Calculated properties

According to r²SCAN+rVV10, a (10-2)-oriented surface of monoclinic PbS5 (space group P2_1/m) has a specific surface energy of 0.24 J/m².
According to r2SCAN, a (100)-oriented surface of cubic ScZn3 (space group Pm-3m) has a specific surface energy of 1.13 J/m².
According to r²SCAN+rVV10, the (11-20) surface of Ba4AgHgSnSb (space group R3m) has a specific surface energy of 0.61 J/m².
At the r2SCAN level, a (110)-oriented surface of cubic TiFeSb (space group F-43m) shows a specific surface energy of 1.52 J/m².
At the r2SCAN level, the (10-2) surface of HfTeO5 (space group C2/c) shows a specific surface energy of 1.08 J/m².
At the r2SCAN level, a (01-12)-oriented surface of trigonal CaBiTe4 (space group P-3m1) shows a specific surface energy of 0.34 J/m².
At the r2SCAN level, the (001) surface of CaLaPt (space group P4/mmm) shows a specific surface energy of 0.70 J/m².
At the r²SCAN+rVV10 level, a (10-11)-oriented surface of trigonal Ag2Mg5Cd3I18 (space group P321) (remark: perhaps lowered by a distortion) shows a specific surface energy of 0.20 J/m².
According to r2SCAN, the (310) surface of Mo2MnB2 (space group P4/mbm) has a specific surface energy of 3.20 J/m².
According to r2SCAN, a (001)-oriented surface of tetragonal BaBi3O4SeCl (space group P4/nmm) (another cut of the same face) has a specific surface energy of 0.64 J/m².
According to r2SCAN, a (001)-oriented surface of orthorhombic MgSe2 (space group Pnnm) has a specific surface energy of 0.47 J/m².
At the r2SCAN level, the (110) surface of Y4Co3Ga16 (space group P4/mmm) (no spin) shows a specific surface energy of 1.33 J/m².
According to r²SCAN+rVV10, a (100)-oriented surface of monoclinic Cs4Cd2GeSiTe8 (space group Cc) has a specific surface energy of 0.27 J/m².
At the r2SCAN level, the (100) surface of Cs2NaFeF6 (space group Fm-3m) shows a specific surface energy of 0.43 J/m².
At the r²SCAN+rVV10 level, a (10-14)-oriented surface of rhombohedral NaVO3 (space group R3c) (remark: may be polar) shows a specific surface energy of 1.93 J/m².
At the r²SCAN+rVV10 level, a (11-1)-oriented surface of monoclinic RbVCl6 (space group C2/c) shows a specific surface energy of 0.18 J/m².
At the r2SCAN level, a (112)-oriented surface of tetragonal Ba3GaTe4I (space group I4/mcm) shows a specific surface energy of 0.28 J/m².
At the r²SCAN+rVV10 level, a (10-17)-oriented surface of rhombohedral NF3 (space group R3c) shows a specific surface energy of 0.07 J/m².
According to r2SCAN, a (001)-oriented surface of tetragonal LiHg2InS4 (space group I-42m) has a specific surface energy of 0.23 J/m².
At the r2SCAN level, the (100) surface of CuAl4As3TeSe (space group Imm2) shows a specific surface energy of 0.71 J/m².
At the r2SCAN level, a (10-10)-oriented surface of hexagonal BaCa2PN (space group P6_3/mmc) shows a specific surface energy of 0.74 J/m².
At the r2SCAN level, a (01-12)-oriented surface of trigonal Hf2TiC3 (space group P-3m1) shows a specific surface energy of 1.80 J/m².
According to r2SCAN, a (210)-oriented surface of cubic CoSbSe (space group P2_13) (NSP calculation) has a specific surface energy of 1.17 J/m².
According to r²SCAN+rVV10, a (100)-oriented surface of half-Heusler TiNiGe (space group F-43m) (NSP calculation) has a specific surface energy of 2.62 J/m².